Simulation summary

When a surface Hf atom (bonded to 3 O, 4 F and H; 2.1 Å below the adsorbate-free surface's top heavy atom) beside intact adsorbed SiH2(NHtBu)2 on monoclinic HfO2 (-111) surface after fluorination (18.3 × 10¹⁴ F atoms/cm²) (coverage = 0.76/nm2) is calculated with HSE06 ΔSCF on r2SCAN+rVV10 geometries (remark: its lab check passed, but had no case like this; the surface is metastable, as it has a lower form; its calibration, in a metal, may not carry over; a bond of the surface opens; less sure, as electrons probably drifted into a level that the hole pulls down; less sure for a transition metal in a compound), the core-level Hf 4f7/2 binding energy (from the vacuum level of the adsorbate-free surface, calibrated to one measured line) is 24.52 eV.